Simulation summary

Calculations on ordered Hf$_{0.5}$Zr$_{0.5}$Ag (Cmm2) with PET-OMat-S (machine-learned potential) yield a bulk modulus B of 105 GPa.
With rVV10, we obtain for FeMnS$_2$ (P$\bar{4}$m2) (remark: doubtful) a bulk modulus B of 32 GPa.
With MACE-MPA-0 (machine-learned potential), we obtain for La3Cu2 (I4/mmm) a bulk modulus B of 40 GPa.
Calculations on MgBeSi2AsP3 (P1) with PET-OMAD-S (machine-learned potential) yield a bulk modulus B of 80 GPa.
Calculations on BaCuMg (P4/nmm) with DFT (PBEsol) yield a bulk modulus B of 19 GPa.
Calculations on AlO$_2$SY (P4mm) with DFT (PBEsol) yield a bulk modulus B of 125 GPa.
With PET-OMAD-S (machine-learned potential), we obtain for Ba8Cu3Au3Zn2 (Fmm2) a bulk modulus B of 24 GPa.
With EAM (force field), we obtain for AuFe$_2$Pd$_3$ (P4/mmm) a bulk modulus B of 171 GPa.
Calculations on GeSi$_2$Sn$_3$ (Cm) with PET-OMat-S (machine-learned potential) yield a bulk modulus B of 49 GPa.
Calculations on Ag$_3$KSe$_4$Zr (P$\bar{4}$3m) with DFT (PBEsol) yield a bulk modulus B of 35 GPa.
Experiment gives SeZn (zincblende, F-43m) a bulk modulus of 62 GPa (ultrasonic). Calculations on SeZn (Fm$\bar{3}$m) with DFT (LDA) yield a bulk modulus B of 90 GPa.
Calculations on AsBi$_2$La$_8$P$_3$Te$_2$ (C2/m) with DFT (PBEsol) yield a bulk modulus B of 67 GPa.
Calculations on TaSn3S6Se2 (Pm) with rVV10 yield a bulk modulus B of 34 GPa.
Calculations on Zn3STe2 (Imm2) with SevenNet-0+D3(BJ) (machine-learned potential) yield a bulk modulus B of 58 GPa.
Calculations on AlN$_7$Sc$_6$ (Immm) with DFT (PBEsol) yield a bulk modulus B of 216 GPa.
With MEAM (force field), we obtain for CoPd$_5$ (Cmmm) a bulk modulus B of 233 GPa.
Calculations on NbPd (C2/m) with PET-MAD-S 1.6 (machine-learned potential) yield a bulk modulus B of 178 GPa.
Calculations on Sr2Sn3O8 (C2/m) with rigid-ion Morse (force field) yield a bulk modulus B of 97 GPa.
Calculations on CsRbTe$_3$ (Cmc2$_1$) with DFT (PBEsol) yield a bulk modulus B of 16 GPa.
With DFT (PBEsol), we obtain for Hf2ZrCo3 (P4/mmm) a bulk modulus B of 154 GPa.
With PET-OMat-S+D3(BJ) (machine-learned potential), we obtain for Re2SSe2Te (#2) a bulk modulus B of 60 GPa.
Calculations on Al$_6$Co$_6$Li$_6$Nb$_4$TaV (P1) with PET-OMat-S (machine-learned potential) yield a bulk modulus B of 121 GPa.
With DFT (PBEsol), we obtain for LaTi$_2$Zn$_9$ (R$\bar{3}$m) a bulk modulus B of 100 GPa.
Calculations on Cs$_2$O$_6$PdTe (P$\bar{3}$m1) with DFT (PBEsol) yield a bulk modulus B of 35 GPa.